Computed values

When the Gd_Bi defect in tetragonal zircon VBiO4 (1 in 6) is calculated with r2SCAN, the total spin moment ms of the cell is 7.001 μ_B and the maximum atom-resolved spin moment is 6.752 μ_B.
When N substituting for O (3-fold site) in a sheet of MnTeMoO6 (1 in 24) is calculated with PBEsol (remark: not the ground state), the total spin moment ms of the cell is 19 μ_B and the maximum atom-resolved spin moment is 4.149 μ_B.